First-principles data

r²SCAN gives a neutral S-site vacancy (V_S) (site 2 of 2) in monoclinic RhLa₆P₂S₃ (space group C2/m, #12) (36-atom supercell, referenced to the pure elements) a formation enthalpy of 5.3 eV.
HSE predicts that a neutral O interstitial in TiGe3O8 (space group P2/m) (48-atom cell, from the pure elements) (remark: doubtful: it includes the strain energy of another functional's geometry) has a formation enthalpy of 3.0 eV.
HSE gives a neutral Ar interstitial defect (Arᵢ) in monoclinic RbGeF₂Cl (space group P2₁/m, #11) (40-atom supercell, referenced to the pure elements) (remark: doubtful: it includes the strain energy of another functional's geometry) a formation enthalpy of 0.9 eV.
OFR2 gives a neutral Sc vacancy (next to 2 P, 1 S and 3 Sb) in Sc4Sb2PS (space group P2/m) (32-atom cell, from the pure elements) (remark: doubtful: it includes the strain energy of another functional's geometry) a formation enthalpy of 3.3 eV.
r²SCAN predicts that a neutral Re antisite on the Si site (Re_Si) (6-fold site) in trigonal ReTaSi (space group P31m, #157) (27-atom supercell, referenced to the pure elements) has a formation enthalpy of 2.8 eV.
optB88-vdW gives a neutral Hf-site vacancy (V_Hf) in tetragonal Al₅CuHf (space group P4/mmm, #123) (28-atom supercell, referenced to the pure elements) (remark: doubtful: it includes the strain energy of another functional's geometry) a formation enthalpy of 0.6 eV.
r2SCAN+D3(BJ) predicts that a neutral Li interstitial defect (Liᵢ) in rhombohedral RuScSr₂O₆ (space group R3̄, #148) (30-atom supercell, referenced to the pure elements) (remark: not the ground state; doubtful: it includes the strain energy of another functional's geometry) has a formation enthalpy of -0.5 eV.
r²SCAN predicts that a neutral Cu antisite on the W site (Cu_W) in tetragonal CuPtW (space group P4/nmm, #129) (54-atom supercell, referenced to the pure elements) has a formation enthalpy of 1.1 eV.